Simulation summary

* tetragonal Mo2 Pt1 Ti3 [P4/mmm]: r2SCAN meta-GGA density of states within about 0.4 eV of the Fermi energy 0.946 states/eV per atom
* Pd2Si [P31m], W substituting for Pd (4-fold site), 1 in 18: r2SCAN+SOC density of states within about 0.4 eV of the Fermi energy 0.328 states/eV per atom